Simulation summary

surface-hydroxylated bixbyite-structured Y2O3(111) bearing 3.1 bridge-bonded OH per nm², Cl atom (in Cl3Ti; bonded to Ti, and to 2 Y of the surface; one of 2 alike) of the adsorbed product of the step O-H* + TiCl4 → O-TiCl3* + HCl, coverage 0.52 per nm² / r2SCAN+rVV10 (remark: the product may have lower forms) / r(Cl-Ti): 2.44 Å / shortest Cl–Y bond length to the surface: 2.98 Å / maximum Cl–Y bond distance to the substrate: 3.11 Å / height z (z = 0 at the top heavy atom of the adsorbate-free surface): 0.8 Å